{"formula": "Cd2SO", "sg": "P-4m2", "xc": "r²SCAN", "remark": "doubtful: the cell and its end members may not have kept one structure", "E_mix (ref. CdS and CdO, both F4̄3m) [meV/atom]": 56.40}